{"formula": "wurtzite BeO", "sg": "P63mc", "case": "B on Be's site, charge -1, atom: Be with 4 O at 1.64 to 1.94 Å, 1 B at 1.84 Å and 1 Be at 2.10 Å, 1.8 Å from the defect", "xc": "r2SCAN", "net Bader charge on Be in the ground state [e]": 1.70, "defect-induced change in the Bader charge on beryllium [e]": -0.02}
{"formula": "zirconium disilicide", "sg": "Cmcm, no. 63", "case": "Be interstitial migration, lattice parameters ordered b > a > c", "xc": "r2SCAN", "QB(Be, TS) from Bader charge analysis [e]": 1.15, "local magnetic moment on Be in the transition state [μ_B]": 0, "saddle-point relaxation volume [Å³]": 11.6, "minimum Be-Si distance at the transition state [Å]": 2.18, "minimum Be-Zr distance at the transition state [Å]": 2.63}
{"formula": "vanadium mononitride", "sg": "P-6m2, no. 187", "case": "Be in an interstitial position", "xc": "r2SCAN", "remark": "a structure wasn't relaxed in its final electronic state", "Be Bader charge [e]": 1.31, "Be magnetic moment [μ_B]": 0, "relaxation volume ΔV_rel [Å³]": 6.3, "shortest beryllium-nitrogen distance [Å]": 1.59}
{"formula": "titanium diboride", "sg": "P6/mmm, no. 191", "case": "Be replacing B", "xc": "r2SCAN", "Be Bader charge [e]": 1.34, "Be magnetic moment [μ_B]": 0, "relaxation volume ΔV_rel [Å³]": 3.1, "shortest beryllium-boron distance [Å]": 1.81}
{"formula": "rhodium silicide", "sg": "Pnma, no. 62", "case": "vacancy-mediated migration of Be, Si sublattice, paired with V_Si, lattice parameters b < a < c", "xc": "r2SCAN", "QB(Be, TS) from Bader charge analysis [e]": 1.56, "local magnetic moment on Be in the transition state [μ_B]": 0, "saddle-point relaxation volume [Å³]": -5.4, "minimum Be-Rh distance at the transition state [Å]": 2.19, "minimum Be-Si distance at the transition state [Å]": 2.40}
{"formula": "metallic rhodium", "sg": "Fm-3m, no. 225", "case": "vacancy-mediated migration of Be, substitutional on the Rh site, paired with V_Rh", "xc": "r2SCAN", "QB(Be, TS) from Bader charge analysis [e]": 1.55, "local magnetic moment on Be in the transition state [μ_B]": 0, "saddle-point relaxation volume [Å³]": -7.0, "minimum Be-Rh distance at the transition state [Å]": 2.24}